DFT results

titanium tungsten oxide TiWO5 (P4/n, #85) by r2SCAN+U+rVV10 => magnetization M 0.00 μ_B/atom
Li4CdGe2TeSe6 (Cc, #9) by DFT (r2SCAN) => E_f -0.86 eV/atom
PdZr2AsTe2 (R-3m, #166) by DFT (r2SCAN) => crystal density 7.60 g/cc, decomposition energy ΔEd (compound minus competing phases) 116 meV per atom, E_coh per atom 4.76 eV/atom, N(EF) 0.61 per eV per atom
Lu15MgTi7SbO40 (P1, #1) by r2SCANh => magnetization M 0.00 μ_B/atom
cadmium zinc telluride CdZnTe2 (R3m, #160), (11-20) slab by r2SCAN+rVV10 => ionization potential 5.45 eV
hafnium gold nitride Hf11Au6N6 (Cmcm, #63), (010) slab by DFT (r2SCAN) (remark: on the Hf side of (010), next to Hf) => EFS(H2O dissociation, adjacent fragments, r²SCAN) -3.57 eV
gold hafnium oxide Au4Hf3O8 (R-3m, #166) by DFT (r2SCAN) => mean atomic volume 15.1 Å³ per atom
trirutile-type Bi2MgO6 by r2SCANh => mean atomic volume 12.5 Å³ per atom